{"compound": "NaCuVO4", "space_group": "Cmcm, No. 63", "method": "DFT-PBE", "magnetic moment per atom [μ_B/atom]": 0.00}
{"compound": "Ta6AgAl", "space_group": "Pm-3, No. 200", "system": "-0.75% equibiaxial strain in (001)", "method": "DFT-PBE", "electronic DOS in a window of about ±0.2 eV centered on the Fermi energy [states/eV per atom]": 1.328}